| Crystal | Space group | Case | Theory | Remark | Result | measured |
|---|---|---|---|---|---|---|
| HgZnSSe | P3m1 | (11-20) surface, 8.0 Å film | r²SCAN+D3(BJ) | - | CBM depth below vacuum 4.20 eV | - |
| Pt₂Sn₃(0001) slab | P6₃/mmc, no. 194 | 6.5 Å film | DFT-PBE | doubtful | density of states N(E) averaged over approximately E_F ± 0.2 eV 0.448 states/eV per atom | - |
| ordered PdSe₀.₇₅S₁.₂₅ | R3, no. 146 | I atom occupying a S lattice site (site 3 of 3), 10% I | DFT (r2SCAN) | - | lattice constant a 8.565 Å; cell length c 10.75 Å; mean separation between the doped site and its nearest neighbour (NN) 2.681 Å; relative variation of the volume per atom 2.825 % | - |
| 2H-WS2 | P63/mmc | neutral O interstitial, 24-atom cell | HSE06@PBE | - | calculated width of the largest electronic gap close to E_F 1.303 eV; calculated occupied-unoccupied gap 1.303 eV | undoped WS2 (layer-type, P63/mmc): band gap 1.35 eV |